interstitial O at the coincidence interface of B20 CoSi(001) with Ta-terminated WC-type TaN(0001), Γ = 1/1.54 atoms/nm², 8:21 interface supercell, twisted by 0°, TaN lattice strained -0.5% and -1.5% by r²SCAN (remark: this method missed its lab check; an idealized interface, with no sites tried inside the TaN; may not be fully relaxed; the host has moments that may be an artifact; the interface was relaxed in a higher electronic state; the conductor would break within itself first) → solute-induced change in the work of separation per solute atom in the Rice-Wang model, solute on the CoSi side after fracture (negative = embrittling) -0.42 eV, solute-induced change in the work of separation per unit area, with the solute left on the CoSi fracture surface -0.04 J m-2
B at the Σ5 (001) twist grain boundary in bcc Mo, one solute atom per 0.99 nm² by RPBE (remark: only its sign in r2SCAN was checked against measurements) → Rice-Wang embrittlement energy per solute atom, signed negative for embrittlers and positive for cohesion enhancers, solute at its lowest-energy site on either fracture surface 0.41 eV
Ta at the symmetric [1-100] tilt grain boundary with (11-21) boundary plane in hcp Ru, 0.84 nm² per solute atom by GGA-PBEsol (remark: only its sign in r2SCAN was checked against measurements) → Rice-Wang embrittlement energy per solute atom, signed negative for embrittlers and positive for cohesion enhancers, solute at its lowest-energy site on either fracture surface -0.25 eV
Mn substituting for Al at the metastable form of the Σ5 (310)[001] symmetric tilt grain boundary in θ-CuAl2, one solute atom per 0.91 nm² by RPBE (remark: not checked against measurements) → Rice-Wang embrittlement energy per solute atom, signed negative for embrittlers and positive for cohesion enhancers, solute at its lowest-energy site on either fracture surface 0.26 eV
B at the coincidence boundary between Mo (110) and Ru (0001), one solute atom per 1.05 nm², with Ru strained 3% and 0.9% to fit a 15:16 surface-cell match at 24.7° rotation by r²SCAN (remark: this method missed its lab check; an idealized interface, with no sites tried inside the Ru) → free-surface minus interface segregation energy per solute atom (Rice-Wang, negative = embrittling), with the solute on the Mo fracture surface 0.25 eV, solute-induced change in work of separation, with the solute on the Mo side after fracture 0.04 J m-2
H at the Σ9 (111)/(-1-15)[1-10] asymmetric tilt grain boundary in fcc Cu, one solute atom per 1.00 nm² by RPBE (remark: only its sign in r2SCAN was checked against measurements) → Rice-Wang strengthening energy per solute atom (positive = strengthening, negative = embrittling), solute left at its as-cleaved site -0.55 eV
interstitial H at the coincidence interface of Pnma NiSi(010) with Ta-terminated WC-type TaN(0001), Γ = 1/1.42 atoms/nm², 5:19 interface supercell, twisted by 7.4°, TaN lattice strained 3.5% and -3% by GGA-PBEsol (remark: the same calculation in r2SCAN missed its lab check; an idealized interface, with no sites tried inside the TaN; the conductor would break within itself first) → solute-induced change in the work of separation per solute atom in the Rice-Wang model, solute on the NiSi side after fracture (negative = embrittling) -0.14 eV
H in the Σ5 (001) twist grain boundary of FCC Rh, 0.72 nm² per solute atom by r²SCAN (remark: only its sign was checked against measurements) → Rice-Wang embrittlement energy per solute atom, signed negative for embrittlers and positive for cohesion enhancers, solute at its lowest-energy site on either fracture surface -0.60 eV, W_sep(segregated) − W_sep(clean), solute at the lowest-energy site on either fracture surface -0.13 J m-2
Ta-for-Al substitution at the Σ5 (310)[001] symmetric tilt grain boundary in NiAl of CsCl type, 0.78 nm² per solute atom by r²SCAN (remark: not checked against measurements; the host has moments that may be an artifact) → Rice-Wang embrittlement energy per solute atom, signed negative for embrittlers and positive for cohesion enhancers, solute at its lowest-energy site on either fracture surface 0.22 eV, W_sep(segregated) − W_sep(clean), solute at the lowest-energy site on either fracture surface 0.05 J m-2, E(solute at its most stable site on either fracture surface) − E(solute substituted in bulk NiAl) -0.29 eV
H at the Σ9 (221)[1-10] symmetric tilt grain boundary in fcc Ir, one solute atom per 0.89 nm² by r²SCAN (remark: only its sign was checked against measurements) → Rice-Wang embrittlement energy per solute atom, signed negative for embrittlers and positive for cohesion enhancers, solute at its lowest-energy site on either fracture surface -0.82 eV, W_sep(segregated) − W_sep(clean), solute at the lowest-energy site on either fracture surface -0.15 J m-2
interstitial N at the coincidence interface of C54 TiSi2(001) with bcc Ta(110), 1 solute atom per 1.18 nm², 6:15 surface cell match, 10.7° rotation, Ta strained by 1.6% and 0.2%, a < b < c setting by GGA-PBEsol (remark: the same calculation in r2SCAN missed its lab check; an idealized interface, with no sites tried inside the Ta; the conductor would break within itself first) → free-surface minus interface segregation energy per solute atom (Rice-Wang, negative = embrittling), with the solute on the Ta fracture surface -0.49 eV
Al in place of Si at the MoSi2(110) (tetragonal) / TiN(111) (Ti-terminated) coincidence interface, Γ = 1/0.71 atoms/nm², 4:9 interface supercell, twisted by 0.1°, TiN lattice strained 0.9% and 0.6% by r²SCAN (remark: this method missed its lab check; an idealized interface, with no sites tried inside the TiN; the conductor would break within itself first) → solute-induced change in the work of separation per solute atom in the Rice-Wang model, solute on the MoSi2 side after fracture (negative = embrittling) -0.31 eV, solute-induced change in the work of separation per unit area, with the solute left on the MoSi2 fracture surface -0.07 J m-2
Σ3 (112)[1-10] symmetric tilt CSL boundary in CsCl-type IrAl with Ir substituted by W, 0.88 nm² per solute atom by RPBE (remark: not checked against measurements) → Rice-Wang embrittlement energy per solute atom, signed negative for embrittlers and positive for cohesion enhancers, solute at its lowest-energy site on either fracture surface 0.43 eV
W-site Cu at the symmetric tilt grain boundary with (112) boundary plane and [1-10] tilt axis in C11b WSi2, 0.82 nm² per solute atom by GGA-PBEsol (remark: not checked against measurements) → Rice-Wang embrittlement energy per solute atom, signed negative for embrittlers and positive for cohesion enhancers, solute at its lowest-energy site on either fracture surface -2.09 eV
C at the Cu(111)/Ta-terminated rock-salt TaN(111) coincidence interface, Γ = 1/0.72 atoms/nm², 13:9 interface supercell, twisted by 13.9°, TaN lattice strained -2.3% and -2.3% by RPBE (remark: the same calculation in r2SCAN missed its lab check; an idealized interface, with no sites tried inside the TaN; the partner has distorted; the conductor would break within itself first) → free-surface minus interface segregation energy per solute atom (Rice-Wang, negative = embrittling), with the solute on the Cu fracture surface 1.80 eV
interstitial C at the coincidence interface of Si-terminated CoSi2(111) with Ru(0001), one solute atom per 0.86 nm², matched at 7:13 surface cells, rotated by 5.2°, Ru strained by 2% and 2% by r²SCAN (remark: this method missed its lab check; an idealized interface, with no sites tried inside the Ru; the conductor would break within itself first) → solute-induced change in the work of separation per solute atom in the Rice-Wang model, solute on the CoSi2 side after fracture (negative = embrittling) 1.31 eV, solute-induced change in the work of separation per unit area, with the solute left on the CoSi2 fracture surface 0.25 J m-2